DFT results

r²SCAN+rVV10 predicts that an unsupported (011) nanosheet comprising 8 cationic layers of orthorhombic Pca21-ZrO2 (polar axis c, with 3 × (O replaced by 2 F) on each face per 38 Å² cell) (remark: not checked against measurements) has a layer-resolved ECoN, cation layer 7 from the positive (P+) polar surface of 7.3.